RbNa2H3 (Immm) | PET-MAD-S 1.6 (machine-learned potential) | bulk modulus B 17 GPa
NbCoGe (P6_3mc) | HSE06 | elastic tensor component C33 259.5 GPa | elastic tensor component C44 112.4 GPa | Poisson's ratio from the Hill-averaged bulk and shear moduli 0.271 | longitudinal acoustic velocity (polycrystalline average) 6.181 km/s | transverse wave speed cT in a polycrystalline solid 3.465 km/s | Debye temperature ΘD from the average sound velocity 473.6 K
Mo2Ge (P-3m1) | MS2 | mean atomic volume 15.1 Å^3/atom
ordered Si0.75Ge0.25SSe (P1) | PBEsol+D3(BJ) (remark: doubtful: it includes the strain energy of another functional's geometry) | formation energy referenced to the Cc phases of GeSSe and SiSSe -1.758 meV atom⁻¹
ordered CuAl0.75Ga0.25Ge (I4mm) | HSE06 | minimum optical phonon frequency ω_min at the Γ point (imaginary modes negative) 58.37 1/cm
Sn3MgO4 (Amm2), strained +3% in shear between [010] and [100] | HSE06 | calculated energy gap 1.47 eV
Mg4ZnSe5 (R3m), -1.5% uniaxial strain along [1-100] | SevenNet-l3i5 (machine-learned potential) | strain energy per atom 0.889 meV atom⁻¹ | applied uniaxial stress (σ > 0 for tension) -0.700 GPa
Pd5AgS (P4/mmm) | r²SCAN | ρ(300 K) 19.2 μΩ cm
LaSc2AlN4 (Pmmm) | LDA (remark: doubtful: it includes the strain energy of another functional's geometry) | formation energy -1.71 eV atom⁻¹
Ag4Pt2GaSi (P-6m2) | PET-OMAD-S (machine-learned potential) (remark: without LO-TO splitting) | highest Γ-point phonon frequency 297 1/cm
WMo2Al (Ama2) | OFR2 (remark: doubtful: it includes the strain energy of another functional's geometry) | formation energy -0.19 eV atom⁻¹
SnHfSi2O8 (C2/m) | r2SCAN+rVV10 | mean atomic volume 9.9 Å^3/atom